Simulation summary

crystal & space group & theory & electron-phonon coupling λ \\
\hline
RhH2 & P63mc & linear response in PBEsol & 0.36 \\
tetragonal CaHPd & No. 123 & linear response in PBEsol & 0.34 \\
NaCl-type PPa & - & linear response in PBEsol & 0.07 \\
tetragonal PPt$_{3}$Sr & No. 107 & linear response in PBEsol & 0.73 \\